Q: What does transition-state theory on optB88-vdW//r2SCAN+rVV10 give for the reaction Ru(chd)(CO)3 → Ru(chd)(CO)2* + CO* (Ru(chd)(CO)3 = tricarbonyl(1,3-cyclohexadiene)ruthenium) at a full inhibitor layer of acetylacetone (enol) (bound by Hacac → C5H7O2* + ½ H2; 3.4 per nm²) on pristine (100) surface of TiN (surface cell area 1.78 nm², p = 10 Pa) (remark: not checked against measurements; from a constrained structure, not a true saddle; its electronic state is in doubt; with estimated vibrations)?
A: The Arrhenius Ea of the reaction from the adsorbed state at 250 °C is 3.28 eV and the log10 k_fwd (k_fwd in s⁻¹, adsorbed reactant) at 250 °C is -20.3.

Task: estimate the transition-state theory on optB88-vdW//r2SCAN+rVV10 result for the reaction O-H* + MoO2Cl2 → O-MoO2Cl* + HCl on amorphous Ta₂O₅ film surface with an areal OH density of 4.7/nm² (surface cell area 1.27 nm², p = 10 Pa) (remark: r2SCAN+rVV10 missed its lab check on sticking probabilities; a higher saddle may lie on the way; a lower path may exist; a proton moves first, over the path's highest saddle; includes a surface proton's move; one patch of a glass that a learned potential made; other bonds change too; the slab has a lower form; with estimated vibrations).
Answer: Arrhenius Ea of the reaction from the adsorbed state at 250 °C 0.33 eV and log10 k_fwd (k_fwd in s⁻¹, adsorbed reactant) at 250 °C 9.6

Task: estimate the transition-state theory on r2SCAN+rVV10 result for the reaction [C2H3O2]* + WCl5 → Cl* + [C2H3O2]WCl4 at a full inhibitor layer of acetic acid (bound by AcOH + OH* → C2H3O2* + H2O; 3.4 per nm²) on amorphous SiO₂ film surface with an areal OH density of 4.1/nm² (surface cell area 1.45 nm², p = 10 Pa) (remark: not checked against measurements; an unconfirmed saddle; one patch of a glass that a learned potential made; the slab has a lower form; with estimated vibrations).
Answer: Arrhenius Ea of the reaction from the adsorbed state at 400 °C 1.82 eV, lg(A/s⁻¹) for the forward reaction of the adsorbed reactant, T = 400 °C 13.2, log10 k_fwd (k_fwd in s⁻¹, adsorbed reactant) at 400 °C -0.4, log10 of the reverse rate constant in s⁻¹ at 400 °C 1.5 and log10 of the probability of reaction per gas-surface collision at 400 °C -8.5

Task: estimate the transition-state theory on optB88-vdW//r2SCAN+rVV10 result for the reaction MoCl4* + H2 → MoHCl3* + HCl on a-Si₃N₄ with chemisorbed MoCl₄ (NH₂: 4.3 nm⁻², NH: 4.3 nm⁻², formed via N-H* + MoCl₅ → N-MoCl₄* + HCl) (surface cell area 1.16 nm², p = 10 Pa) (remark: not checked against measurements; its edge-sharing tetrahedra may be unusually reactive; one patch of a glass that a learned potential made; the precursor's own reaction is doubtful; the slab has a lower form).
Answer: Arrhenius Ea of the reaction from the adsorbed state at 250 °C 1.05 eV, log10 k_fwd (k_fwd in s⁻¹, adsorbed reactant) at 250 °C -0.5 and log10 of the probability of reaction per gas-surface collision at 250 °C -12.9